DFT results

## Cd4Se3Te in P-4m2, tetragonal, Bi_{Se} (site 2 of 2), 1 out of 12
r2SCAN meta-GGA results
remark: doubtful
total spin moment m_s of the cell: 0.333 μB
maximum spin magnetic moment on a single atom: 0.113 μB

## ScOBr, V_{Br}× in a sheet, cell size N_atoms = 24
r2SCAN meta-GGA results
total spin moment m_s of the cell: 1 μB
maximum spin magnetic moment on a single atom: 0.210 μB

## MgZn2S3 in P31m, trigonal, Cl_{S} (next to 4 Zn), 1 out of 18
DFT (PBEsol) results
remark: doubtful
total spin moment m_s of the cell: 0.276 μB
maximum spin magnetic moment on a single atom: 0.013 μB

## K7TaAs4 in Pmn2_1, orthorhombic, V_{As}× (6-fold site), cell size N_atoms = 24
DFT-LDA results
total spin moment m_s of the cell: 0.988 μB
maximum spin magnetic moment on a single atom: 0.268 μB

## Cs3RbAu2P2 in Pm, neutral P vacancy (6-fold site), 32-atom cell
B3PW91 results
remark: doubtful
total spin moment m_s of the cell: 1 μB

## RbK2Cu3As2 in R-3m, rhombohedral, Sn_{As}, 1 out of 8
r2SCAN meta-GGA results
total spin moment m_s of the cell: 0.998 μB
maximum spin magnetic moment on a single atom: 0.156 μB

## LaMnF5 in C2/c, monoclinic, V_{F}× (next to 1 La and 1 Mn), cell size N_atoms = 28
HSE06 hybrid DFT results
remark: not the ground state; doubtful: the run may have ended in a false, metastable or unconverged electronic or spin state
total spin moment m_s of the cell: 19 μB

## In3AlN4 in Pm, monoclinic, V_{Al}× (site 1 of 2), cell size N_atoms = 32
r2SCAN meta-GGA results
total spin moment m_s of the cell: 3 μB
maximum spin magnetic moment on a single atom: 0.703 μB

## Sr2NbN3 in C2/c, monoclinic, Hf_{Nb}, 1 out of 4
r²SCAN+D3(BJ)-ATM results
total spin moment m_s of the cell: 1 μB
maximum spin magnetic moment on a single atom: 0.507 μB

## LiCd2GaS4 in I-42m, tetragonal, V_{Ga}×, cell size N_atoms = 32
DFT-LDA results
remark: doubtful: the moment doesn't fit the electron count, so bands are partly filled on this k-mesh
total spin moment m_s of the cell: 0.767 μB
maximum spin magnetic moment on a single atom: 0.081 μB

## layered LiNbO2, Mn_{Li}, 12.5% Mn substitution
AM05 results
total spin moment m_s of the cell: 4.011 μB
maximum spin magnetic moment on a single atom: 4.019 μB

## ScZr2Al in P4/mmm, tetragonal, Mn_{Zr}, 1 out of 16
HISS results
remark: doubtful
total spin moment m_s of the cell: 0.650 μB

## Rb5SrK2Zn4Ge4 in P1, triclinic, closely spaced impurity pair
r²SCAN+rVV10 results
remark: doubtful
total spin moment m_s of the cell: 0.000 μB

## CdCN2 in R-3m, rhombohedral, Fe_{Cd}, 1 out of 13
DFT-LDA results
total spin moment m_s of the cell: 4 μB
maximum spin magnetic moment on a single atom: 3.435 μB

## chalcopyrite MgSiP2, Ru_{Mg}, 1 out of 10
DFT (PBEsol) results
total spin moment m_s of the cell: 1.999 μB
maximum spin magnetic moment on a single atom: 0.844 μB

## rock salt HfC in Fm-3m, cubic, Cr_{Hf}, 1 out of 16
DFT (PBEsol) results
remark: doubtful
total spin moment m_s of the cell: 2.143 μB

## CoAg3Al3 in R3m, rhombohedral, V_{Ag}× (site 1 of 3), cell size N_atoms = 28
DFT-LDA results
remark: doubtful: the cells may differ in a second way, such as a distortion that only some of them made, so their differences needn't come from the stated change
total spin moment m_s of the cell: 3.519 μB
maximum spin magnetic moment on a single atom: 0.931 μB

## Ag2CdSiSe4 in I-42m, tetragonal, Pt_{Ag}, 1 out of 8
WC results
remark: doubtful
total spin moment m_s of the cell: 0.255 μB
maximum spin magnetic moment on a single atom: 0.099 μB

## chalcopyrite CuBS2, Ru_{Cu}, 1 out of 10
TASK results
total spin moment m_s of the cell: 1.019 μB
maximum spin magnetic moment on a single atom: 0.725 μB

## Mg4VN4 in P-43m, cubic, C_{N}, 25% C substitution
HSE06 hybrid DFT results
total spin moment m_s of the cell: 0.000 μB
maximum spin magnetic moment on a single atom: 0.000 μB

## ScBiSb2Te6 in Cm, monoclinic, V_{Sb}× (site 1 of 2), cell size N_atoms = 30
rVV10 results
remark: doubtful: the moment doesn't fit the electron count, so bands are partly filled on this k-mesh
total spin moment m_s of the cell: 0.573 μB
maximum spin magnetic moment on a single atom: 0.107 μB

## InSbF6 in C2/m, monoclinic, Ti_{In}, 1 out of 4
r²SCAN+rVV10 results
total spin moment m_s of the cell: 1 μB
maximum spin magnetic moment on a single atom: 0.759 μB

## La3YO6 in P-6m2, hexagonal, V_{O}×, cell size N_atoms = 30
r2SCAN meta-GGA results
remark: doubtful: the moment doesn't fit the electron count, so bands are partly filled on this k-mesh
total spin moment m_s of the cell: 0.979 μB
maximum spin magnetic moment on a single atom: 0.046 μB

## Na3Ca3AlP4 in P6_3mc, hexagonal, P_{i}×, cell size N_atoms = 44
DFT (PBEsol) results
total spin moment m_s of the cell: 1 μB
maximum spin magnetic moment on a single atom: 0.218 μB

## antiferrodistortive SrTiO3, C_{O} (4-fold site), 1 out of 24
r2SCAN meta-GGA results
total spin moment m_s of the cell: 2 μB
maximum spin magnetic moment on a single atom: 1.078 μB

## NaHSe in Ama2, orthorhombic, V_{Na}×, cell size N_atoms = 24
DSH results
total spin moment m_s of the cell: 1 μB

## Li2TeCl6 in P-31m, trigonal, V_{Cl}×, cell size N_atoms = 27
rVV10 results
total spin moment m_s of the cell: 1 μB
maximum spin magnetic moment on a single atom: 0.348 μB

## InRhF6 in R-3, rhombohedral, Co_{Rh}, 1 out of 4
mBJ results
total spin moment m_s of the cell: 2 μB
maximum spin magnetic moment on a single atom: 2.304 μB

## rock salt CdS in Fm-3m, cubic, Ti_{Cd}, 1 out of 27
vdW-DF-C09 results
remark: doubtful: the moment doesn't fit the electron count, so bands are partly filled on this k-mesh
total spin moment m_s of the cell: 1 μB
maximum spin magnetic moment on a single atom: 0.933 μB

## orthorhombic CaTiO3, Ta_{Ti}, 25% Ta substitution
SCAN results
remark: doubtful
total spin moment m_s of the cell: 0.243 μB
maximum spin magnetic moment on a single atom: 0.074 μB

## MgMnIn4Se8 in R3m, rhombohedral, S_{Se} (next to 3 In and 1 Mg), 1 out of 16
HSE12s results
remark: not the ground state
total spin moment m_s of the cell: 10 μB
maximum spin magnetic moment on a single atom: 4.650 μB

## Ga3AlN2P2 in Amm2, orthorhombic, Hg_{Al}, 1 out of 4
DFT (PBEsol) results
remark: doubtful
total spin moment m_s of the cell: 0.179 μB
maximum spin magnetic moment on a single atom: 0.024 μB